Computed values

Formula	System	Theory	Remark	Result
interface-adjacent O vacancy for o-Hf0.5Zr0.5O2(100) on a-Al2O3	1.3 Å into the amorphous Al2O3 from interface 1, total charge 0, reaction: the O vacancy + H2 → 2 H on its cations	HSE	one path at one site in one model; the reactants have a lower arrangement; not checked against measurements	energy of the initial state relative to the neutral site alone and H2 in the gas 1.52 eV
V_O defect in the interface region of a-HfO2 on a-SiO2, interface model 2	1.2 Å into the amorphous SiO2 from interface 1, total charge 0, reaction: Si-Si + H2 → Si-H + H-Si	HISS	one path at one site in one model; an end point may not be fully relaxed; may include a change elsewhere in the stack; not checked against measurements	energy of the initial state relative to the neutral site alone and H2 in the gas -0.02 eV; energy of the transition state relative to the neutral site alone and H2 in the gas 2.60 eV